First-principles data

Calculations on an O atom (bonded to 1 In and 2 Ga; 3.76 Å from the defect) at interstitial H (charge -1; as a hydroxyl; nearest metals In at 2.6 Å, Ga at 2.6 Å, Ga at 3.1 Å, In at 3.3 Å and Ga at 3.4 Å) in amorphous InGaZnO4 of low density (5.53 g/cm³) with r2SCAN meta-GGA (remark: such values missed their lab check; a learned potential made the glass; metals trap two of the electrons, and in HSE06 such forms are almost never as stable as charge +1; the sign means little, as η is near 1) yield a ¹⁷O quadrupolar coupling constant C_Q of -5.22 MHz and a quadrupolar asymmetry of 0.90.